1. the reaction SiCl* + H* → HCl* + Si* on Si-terminated Mo3Si(110): optB88-vdW//rev-vdW-DF2 (remark: not checked against measurements) energy of reaction with all species adsorbed separately 0.76 eV